{"formula": "CrTa2Re2O15", "sg": "C2", "xc": "r2SCAN+rVV10", "atomic volume [Å³/atom]": 13.2}
{"formula": "Hf2TaO5N", "sg": "P-1", "xc": "HSE", "atomic volume [Å³/atom]": 11.2}